Computed values

formula & case & theory & remark & segregation energy from a substitutional site in bulk Cu (negative if bound) (most stable site) [eV] \\
\hline
Ta at the Σ3 (112)[1-10] symmetric tilt grain boundary in fcc Cu & one solute atom per 0.63 nm² & RPBE & the same calculation in r2SCAN missed its lab check & -0.23 \\